First-principles data

NiSi2 (space group Fm-3m), dissolved Ir, rich limits set by the pure elements or spontaneous vacancies, ignoring other compounds
functional: RPBE on r2SCAN geometries
remark: the same calculation in r2SCAN missed its lab check; this route is in doubt
activation energy for Ni-vacancy-mediated diffusion at equilibrium under Ni-rich conditions, referenced to the most stable site: 6.41 eV
Q (V_Ni mechanism, equilibrium, Si-rich, from the most stable site): 5.26 eV